DFT results

ScCr2AlS6 (space group R3), neutral Cr vacancy (site 2 of 2), 30-atom cell by DFT-r2SCAN → total spin moment per cell 12 Bohr magnetons, max. atomic spin moment m$_s$ 2.901 Bohr magnetons
defect chalcopyrite cobalt thiogallate, $\mathrm{In_{Co}}$, 20% In-doped by mBEEF → total spin moment per cell 11 Bohr magnetons, max. atomic spin moment m$_s$ 2.309 Bohr magnetons
layered hexagonal MgMoN$_2$, $\mathrm{Au_{Mo}}$, 1 out of 8 by DD-RSH-CAM → total spin moment per cell 1 Bohr magnetons, max. atomic spin moment m$_s$ 0.342 Bohr magnetons
SrCu$_2$B$_2$O$_6$ (space group I4/mcm), $\mathrm{Ge_{B}}$, 1 out of 8 by DFT-HSE06 (remark: not the ground state; doubtful: two programs disagree under PBEsol) → total spin moment per cell 9 Bohr magnetons
NiWO4 (space group P2/c), Na substituting for W, 1 in 4 by DFT-PBEsol (remark: not the ground state) → total spin moment per cell 5 Bohr magnetons, max. atomic spin moment m$_s$ 0.827 Bohr magnetons
Y$_2$CrMnO$_6$ (space group P2$_1$/c), $\mathrm{Cr_{Y}}^{0}$, simulation box of 40 atoms by DFT-PBEsol (remark: not the ground state) → total spin moment per cell 31 Bohr magnetons, max. atomic spin moment m$_s$ 3.334 Bohr magnetons
BaTiS$_4$ (space group C2/c), $\mathrm{Nb_{Ti}}$, 1 out of 8 by DFT-r2SCAN → total spin moment per cell 1 Bohr magnetons, max. atomic spin moment m$_s$ 0.474 Bohr magnetons
tetragonal strontium molybdate, $\mathrm{Ru_{Sr}}$, 1 out of 4 by PBEsol+SOC → total spin moment per cell 3.983 Bohr magnetons, max. atomic spin moment m$_s$ 3.180 Bohr magnetons, maximum absolute m$_{orb}$ over all atomic sites 0.290 Bohr magnetons
B$_4$P$_3$As (space group Amm2), $\mathrm{V_{B}}^{0}$ (next to 1 As and 3 P), simulation box of 32 atoms by DFT (LDA) (remark: doubtful) → total spin moment per cell 0.000 Bohr magnetons, max. atomic spin moment m$_s$ 0.000 Bohr magnetons
NiAs-type magnesium telluride (space group P6$_3$/mmc), $\mathrm{Re_{Mg}}$, 1 out of 18 by r²SCAN+rVV10 → total spin moment per cell 1 Bohr magnetons, max. atomic spin moment m$_s$ 0.920 Bohr magnetons
NaVO$_2$F$_2$ (space group P2$_1$), $\mathrm{Pb_{Na}}$, 1 out of 4 by PBEsol+U → total spin moment per cell 1 Bohr magnetons, max. atomic spin moment m$_s$ 0.361 Bohr magnetons
Rb$_3$ErP$_2$O$_8$ (space group P$\bar{3}$m1), $\mathrm{Cs_{Rb}}$ (12-fold site), 16.7% Cs-doped by PBEsol+SOC (remark: doubtful) → total spin moment per cell 5.754 Bohr magnetons, max. atomic spin moment m$_s$ 2.742 Bohr magnetons, maximum absolute m$_{orb}$ over all atomic sites 4.463 Bohr magnetons
Ga4Al2As3Sb3 (space group P3m1), neutral Al vacancy (next to 3 As and 1 Sb), 36-atom cell by DFT-PBEsol (remark: doubtful: the moment doesn't fit the electron count, so bands are partly filled on this k-mesh) → total spin moment per cell 0.554 Bohr magnetons, max. atomic spin moment m$_s$ 0.059 Bohr magnetons
LaAgGeTe3 (space group P21/m), Sb substituting for Te (next to 3 Ge and 2 La), 1 in 12 by mTASK → total spin moment per cell 0.994 Bohr magnetons, max. atomic spin moment m$_s$ 0.196 Bohr magnetons
Ru$_3$Rh (space group P$\bar{6}$m2), $\mathrm{Co_{Rh}}$ (site 2 of 2), 16.7% Co-doped by DFT-HSE06 (remark: doubtful) → total spin moment per cell 1.841 Bohr magnetons
Si$_2$C$_3$ (space group Cm), $\mathrm{V_{Si}}^{0}$ (site 4 of 4), simulation box of 50 atoms by DFT-r2SCAN → total spin moment per cell 2 Bohr magnetons, max. atomic spin moment m$_s$ 0.367 Bohr magnetons